compound & symmetry & method & density of states N(E) averaged over approximately E$_{F}$ ± 0.4 eV [states/eV per atom] \\
\hline
tetragonal Sc$_{2}$RuBi & P4/mmm & DFT-PBEsol & 0.386 \\